{"formula": "2H-AlN", "case": "substitutional Ge impurity at the N site, biaxial ε∥ = +2.4% on (0001), doping level 1/24", "xc": "PBEsol+D3", "net spin moment of the cell [μB]": 1, "largest spin moment on one atom [μB]": 0.403}
{"formula": "trigonal Al2NP", "sg": "P3m1, no. 156", "case": "neutral vacant P site, (0001) biaxial strain ε = -2% (indexed on the ordered crystal's axes), 36 atoms per cell", "xc": "r²SCAN", "net spin moment of the cell [μB]": 1, "largest spin moment on one atom [μB]": 0.131}
{"formula": "cubic BaF2", "sg": "Fm-3m", "case": "neutral F vacancy, 24-atom cell", "xc": "PBEsol+D3", "remark": "doubtful", "net spin moment of the cell [μB]": 0.000, "largest spin moment on one atom [μB]": 0.000}
{"formula": "rhombohedral Mg2GeSiO6", "sg": "R3, no. 146", "case": "substitutional Ga impurity at the Si site, 1 in every 4 substituted", "xc": "LDA", "remark": "doubtful: the moment doesn't fit the electron count, so bands are partly filled on this k-mesh", "net spin moment of the cell [μB]": 0.879, "largest spin moment on one atom [μB]": 0.064}
{"formula": "hexagonal perovskite NiRbCl3", "case": "neutral vacant Cl site, supercell of 30 atoms", "xc": "GGA-PBEsol", "net spin moment of the cell [μB]": 11, "largest spin moment on one atom [μB]": 1.430}
{"formula": "MgCoGeO4", "sg": "Imma", "case": "In substituting for Mg, 1 in 4", "xc": "GGA-PBEsol", "remark": "doubtful", "net spin moment of the cell [μB]": 0.001, "largest spin moment on one atom [μB]": 2.241}
{"formula": "trigonal Ga3PAsSb", "sg": "P3m1, no. 156", "case": "substitutional Sn impurity at the Sb site, 1 in every 4 substituted", "xc": "HSEsol", "remark": "doubtful", "net spin moment of the cell [μB]": 0.012, "largest spin moment on one atom [μB]": 0.003}
{"formula": "monoclinic Si4N4SeO", "sg": "Cm, no. 8", "case": "neutral vacant Si site (4-fold site), supercell of 30 atoms", "xc": "GGA-PBEsol", "remark": "doubtful: the moment doesn't fit the electron count, so bands are partly filled on this k-mesh", "net spin moment of the cell [μB]": 2.754, "largest spin moment on one atom [μB]": 0.445}
{"formula": "tetragonal SnSiS4", "sg": "P-4m2, no. 115", "case": "substitutional As impurity at the S site (next to 2 Si), 1 in every 16 substituted", "xc": "rVV10", "remark": "doubtful", "net spin moment of the cell [μB]": 0.333, "largest spin moment on one atom [μB]": 0.104}
{"formula": "AgNO2", "sg": "Imm2", "case": "Cd substituting for Ag, 1 in 8", "xc": "r2SCAN+D3(BJ)", "remark": "doubtful: the moment doesn't fit the electron count, so bands are partly filled on this k-mesh", "net spin moment of the cell [μB]": 0.551, "largest spin moment on one atom [μB]": 0.093}
{"formula": "monoclinic GeSi2N4", "sg": "P21/m, no. 11", "case": "neutral vacant N site (site 1 of 4), supercell of 28 atoms", "xc": "GGA-PBEsol", "remark": "doubtful", "net spin moment of the cell [μB]": 0.291, "largest spin moment on one atom [μB]": 0.069}
{"formula": "rhombohedral GaScN2", "sg": "R-3m, no. 166", "case": "neutral vacant Ga site, supercell of 28 atoms", "xc": "GGA-PBEsol", "remark": "doubtful", "net spin moment of the cell [μB]": 0.440, "largest spin moment on one atom [μB]": 0.047}
{"formula": "trigonal PdLiO6Cl", "sg": "P312, no. 149", "case": "neutral H interstitial, supercell of 27 atoms", "xc": "GGA-PBE", "net spin moment of the cell [μB]": 1, "largest spin moment on one atom [μB]": 0.163}
{"formula": "cubic InAl3P4", "sg": "P-43m, no. 215", "case": "neutral In-on-P antisite defect, supercell of 32 atoms", "xc": "PBE+D3", "remark": "doubtful: the moment doesn't fit the electron count, so bands are partly filled on this k-mesh", "net spin moment of the cell [μB]": 1.466, "largest spin moment on one atom [μB]": 0.502}
{"formula": "tetragonal K2BrI", "sg": "P4/mmm, no. 123", "case": "substitutional Se impurity at the I site, 1 in every 8 substituted", "xc": "GGA-PBE", "net spin moment of the cell [μB]": 1, "largest spin moment on one atom [μB]": 0.419}
{"formula": "monoclinic AlB3N2P2", "sg": "Cm, no. 8", "case": "neutral vacant P site (3-fold site), supercell of 32 atoms", "xc": "LDA", "remark": "doubtful", "net spin moment of the cell [μB]": 0.004, "largest spin moment on one atom [μB]": 0.000}